DFT results

- P at the Σ5 (310)/[001] symmetric tilt GB in body-centred cubic Mo, energetically preferred interstitial position, 0.78 nm² of boundary area per solute atom: r2SCAN meta-GGA (remark: this method missed its lab check) impurity segregation energy with respect to the substitutional position in bulk Mo (negative = attractive) -1.62 eV